First-principles data

We ran r2SCAN on oxygen vacancy near the a-HfO2/a-In3GaZn2O8 interface (1.4 Å into the amorphous HfO2 from interface 2, total charge 0, reaction: the O vacancy + H2 → 2 H on its cations) (remark: one path at one site in one model; the H2 is bound to the site; the start is hardly a minimum; only H's modes are counted, with one too many at the saddle; not checked against measurements) and found that its zero-point correction to the forward barrier (with hydrogen) is -0.029 eV, its zero-point correction to the forward barrier (with deuterium) is -0.020 eV, its zero-point correction to the reverse barrier (with hydrogen) is 0.010 eV, its zero-point correction to the reverse barrier (with deuterium) is 0.007 eV, its zero-point correction to the reaction energy (with hydrogen) is -0.039 eV and its zero-point correction to the reaction energy (with deuterium) is -0.027 eV.
We ran r2SCAN on oxygen vacancy near the a-HfO2/a-InGaZn4O7 interface (1.8 Å into the amorphous HfO2 from interface 1, total charge 0, reaction: the O vacancy + H2 → 2 H on its cations) (remark: one path at one site in one model; may include a change elsewhere in the stack; the reactants have a lower arrangement; only H's modes are counted, with one too many at the saddle; not checked against measurements) and found that its zero-point correction to the forward barrier (with hydrogen) is -0.135 eV, its zero-point correction to the forward barrier (with deuterium) is -0.096 eV, its zero-point correction to the reverse barrier (with hydrogen) is -0.096 eV, its zero-point correction to the reverse barrier (with deuterium) is -0.068 eV, its zero-point correction to the reaction energy (with hydrogen) is -0.039 eV and its zero-point correction to the reaction energy (with deuterium) is -0.028 eV.
When an As dangling bond (back-bonded to two Ga and one Al) near the Al2O3/As-terminated GaAs(001) interface (1.0 Å into the GaAs from interface 2, the lower As-terminated (001) face of GaAs against Al2O3, total charge 0, reaction: As• + H2O → As-OH + H) is calculated with r2SCAN (remark: one path at one site in one model; the released atom ends up bonded, not free; an end point may not be fully relaxed; more than one step, with one saddle converged; the path dips below its start; the reactants have a lower arrangement; the products have a lower arrangement; only H's modes are counted; not checked against measurements), the zero-point correction to the forward barrier (with hydrogen) is -0.213 eV, the zero-point correction to the forward barrier (with deuterium) is -0.151 eV, the zero-point correction to the reverse barrier (with hydrogen) is -0.031 eV, the zero-point correction to the reverse barrier (with deuterium) is -0.022 eV, the zero-point correction to the reaction energy (with hydrogen) is -0.182 eV and the zero-point correction to the reaction energy (with deuterium) is -0.129 eV.
We ran r2SCAN on a regular Ga-O bond near the interface of Al2O3 on GaN(0001) (0.1 Å into the amorphous Al2O3 from interface 1, the Ga face, (0001), of GaN against Al2O3, total charge 0, reaction: Ga-O + H2 → Ga-H + H-O) (remark: one path at one site in one model; only H's modes are counted; not checked against measurements) and found that its zero-point correction to the forward barrier (with hydrogen) is -0.045 eV, its zero-point correction to the forward barrier (with deuterium) is -0.032 eV, its zero-point correction to the reverse barrier (with hydrogen) is -0.112 eV, its zero-point correction to the reverse barrier (with deuterium) is -0.079 eV, its zero-point correction to the reaction energy (with hydrogen) is 0.067 eV and its zero-point correction to the reaction energy (with deuterium) is 0.048 eV.